Formula, Case, Method, Remark, Result
O interstitial in amorphous In-Zn-O (In:Zn = 5:1), "at a site where it rests at charge 0 as a peroxide ion, with O bonded to In at 2.24 Å, In at 2.26 Å, In at 2.48 Å, and O bonded to Zn at 1.99 Å, In at 2.16 Å, In at 2.47 Å, Fermi level at the conduction band minimum, against ½O2", HSE06 (relaxed in HSE06), "a learned potential made the glass; not checked against measurements, and a related check on crystals missed; one site in one model; a lower form of another sort isn't counted", formation energy in charge state -1 0.47 eV
an O vacancy in amorphous In-Ga oxide (In:Ga = 1:5), "mean over 14 sites with 3 Ga around the O site, Fermi level at the conduction band minimum, against ½O2", DFT-HSE06, a learned potential made the glass; not checked against measurements, formation energy in charge state +2 4.14 eV
interstitial O in a-InGaZnO4 cooled at a rate of 3 K ps⁻¹, "at a site where it rests at charge 0 as a peroxide ion, with O bonded to Zn at 1.97 Å, Ga at 2.11 Å, In at 2.29 Å, and O bonded to Zn at 2.08 Å, Zn at 2.14 Å, Fermi level at the conduction band minimum, against ½O2", HSE06 (relaxed in HSE06), "a learned potential made the glass; not checked against measurements, and a related check on crystals missed; one site in one model", formation energy in charge state -2 -1.01 eV
CH3C(C)(CH3)NH2 adsorbed on Mo(110), -, RPBE//rev-vdW-DF2, the same calculation in rev-vdW-DF2 missed its lab check, "formation energy E_f with respect to gaseous CH4, NH3 and H2 3.43 eV"
interstitial H in the GeO2/Ge(001) interface region, "6.3 Å into the Ge from interface 1, bonded to 2 Ge at charge +1, bonded to 1 Ge at charge -1, Fermi level at the VBM of Ge, against H2 molecules", HISS, one site in one model; not checked against measurements, defect formation energy in charge state +1 1.15 eV; defect formation energy in charge state 0 1.98 eV
Rh(PF3) on the (111) surface of rhodium, -, optB88-vdW//rev-vdW-DF2, "the same calculation in rev-vdW-DF2 missed its lab check; some starts fell apart, so it may be short-lived", "formation energy (reference phases: Rh(s), HF(g), PH3(g), H2(g)) -1.81 eV"
near-interfacial oxygen vacancy in the HfO2/Si(001) system, "3.8 Å into the amorphous HfO2 from interface 1, the upper (001) face of Si against HfO2, at a site bonded to 4 Hf, Fermi level at the VBM of Si, against O2 molecules", DFT-HSE06, one site in one model; not converged with the cell's size; a lower structure may be missing; not checked against measurements, defect formation energy in charge state +2 2.15 eV
surface-bound CH3CH2CH2C on (10-11)-oriented hexagonal MoSi2 with silicon termination, -, RPBE//rev-vdW-DF2, the same calculation in rev-vdW-DF2 missed its lab check, E_form using CH4 gas and H2 gas as references 3.94 eV